At the GGA-PBE level, a (110) slab of tetragonal WSi2 (13.7 Å film) shows a density of states within about 0.2 eV of the Fermi energy of 0.461 states/eV per atom.

According to GGA-PBE, V_C^× in Ti2CN (P4/mmm) (32-atom cell) has an avg. 1NN radial relaxation around the defect (+ outward, − inward) of 0.091 Å and a maximum change in position of a host atom of 0.097 Å.

At the DFT-LDA level, a nanosheet of PtS2 (P-3m1) (4 layers) shows an E_vac − E_CBM of 5.09 eV.

According to GGA-PBEsol, a (110) slab of MnFe (Pm-3m) (5.9 Å film) has a net magnetic moment μ of 1.66 μB per atom.

Experiment gives MgO (Fm-3m) an ionisation energy of 6.7 eV (MIES). At the GGA-PBEsol level, the (10-10) surface of wurtzite MgO (P63mc) (17.2 Å film) shows an E_vac − E_VBM of 5.46 eV.

Experiment gives PbTe (Fm-3m) an electron affinity of 4.6 eV. According to TPSS, a (001) slab of rock salt PbTe (Fm-3m) (12.9 Å film) (remark: doubtful: the k-points may have missed a band edge, or a crossing of bands) has an E_vac − E_CBM of 3.36 eV.

According to GGA-PBEsol, a neutral Zn vacancy in CdZnSn2O6 (R3) (40-atom cell) has a total spin magnetic moment of the cell of 2.001 Bohr magnetons and a largest single-site spin moment (m_max) of 0.132 Bohr magnetons.

At the GGA-PBE level, ScGa3O6 (R3) shows a formation energy from the elements of -2.22 eV per atom.